Simulation summary

## GaN/Al0.125Ga0.875N heterojunction, strained to GaN (0001)
HSE06 + spin-orbit coupling results
remark: this method failed a lab check: barrier for holes
hole barrier from the first layer into the second: 0.089 eV

## Hg0.3125Mg0.6875S/GaAs on GaAs(110)
HSE06 + spin-orbit coupling results
hole barrier from the first layer into the second: -1.594 eV
computed first layer's gap: 2.590 eV
computed second layer's gap: 1.304 eV

## β-Al0.25In0.25Ga1.5O3/β-Al1.5In0.25Ga0.25O3 heterojunction, strained to β-Al1.5In0.25Ga0.25O3 (010)
a dielectric-dependent hybrid + spin-orbit coupling results
remark: this method failed a lab check: barrier for holes
hole barrier from the first layer into the second: 0.262 eV

## BaTi0.5Ge0.5O3/La0.5Bi0.5Al0.5In0.5O3 heterojunction, strained to LSAT (001)
a dielectric-dependent hybrid + spin-orbit coupling results
hole barrier from the first layer into the second: -0.823 eV
computed first layer's gap: 4.507 eV
computed second layer's gap: 3.975 eV

## CaZr0.5Hf0.5O3/PbSnO3 on PbSnO3(001)
a dielectric-dependent hybrid + spin-orbit coupling results
hole barrier from the first layer into the second: -0.985 eV
computed first layer's gap: 6.286 eV
computed second layer's gap: 3.003 eV

## In0.25Ga0.75P0.1875Sb0.8125/In0.9375Ga0.0625P0.3125Sb0.6875 heterojunction, strained to Al0.9375Ga0.0625Sb (001)
HSE06 + spin-orbit coupling results
hole barrier from the first layer into the second: -0.014 eV
computed first layer's gap: 0.368 eV

## β-Ga2O3/β-Al0.5In0.25Ga1.25O3 heterojunction, strained to β-Al0.5In0.25Ga1.25O3 (010)
a dielectric-dependent hybrid + spin-orbit coupling results
remark: this method failed a lab check: barrier for holes
hole barrier from the first layer into the second: -0.092 eV

## β-Al0.25In0.25Ga1.5O3/β-Al0.75In0.5Ga0.75O3 on β-Ga2O3(−201)
a dielectric-dependent hybrid + spin-orbit coupling results
remark: this method failed a lab check: barrier for holes
hole barrier from the first layer into the second: -0.164 eV

## SrSn0.75Ge0.25O3/CaTiO3 heterojunction, strained to SrTiO3 (001)
a dielectric-dependent hybrid + spin-orbit coupling results
hole barrier from the first layer into the second: -0.624 eV
computed first layer's gap: 4.168 eV
computed second layer's gap: 3.834 eV

## Cd0.9375Mg0.0625S/In0.5625Al0.4375As on Cd0.125Mg0.875Se(110)
HSE06 + spin-orbit coupling results
hole barrier from the first layer into the second: -1.287 eV
computed first layer's gap: 2.082 eV
computed second layer's gap: 1.149 eV

## MgS/In0.75Al0.25P heterojunction, strained to Ge (110)
HSE06 + spin-orbit coupling results
hole barrier from the first layer into the second: -2.174 eV
computed first layer's gap: 4.534 eV
computed second layer's gap: 1.922 eV

## SrZrO3/Ba0.5Sr0.5Zr0.5Sn0.5O3 heterojunction, strained to SrZrO3 (001)
a dielectric-dependent hybrid + spin-orbit coupling results
hole barrier from the first layer into the second: 0.062 eV
computed first layer's gap: 5.925 eV
computed second layer's gap: 6.611 eV

## β-Al1.25Ga0.75O3/β-Al0.75Ga1.25O3 heterojunction, strained to β-Al1.25Ga0.75O3 (−201)
a dielectric-dependent hybrid + spin-orbit coupling results
remark: this method failed a lab check: barrier for holes
hole barrier from the first layer into the second: -0.161 eV

## InP/CdS0.8125Se0.1875 on InP(110)
HSE06 + spin-orbit coupling results
hole barrier from the first layer into the second: 0.737 eV
computed first layer's gap: 1.384 eV
computed second layer's gap: 1.914 eV